DFT results

[r²SCAN] strontium aluminum silicide (Sr2Al2Si3) (#12) (remark: metallic, and in good metals electrons carry most of the heat): bulk over shear modulus = 1.62, longitudinal sound speed = 5.69 km/s, transverse sound speed = 3.31 km/s, mean sound speed = 3.67 km/s, Debye temperature = 376 K, minimum lattice thermal conductivity = 0.81 W/(m K)